DFT results

cubic copper (space group Fm-3m, no. 225) by DFT-PBEsol → elastic constant C44 92.12 GPa [expt.: C44 75.4 GPa (fcc)]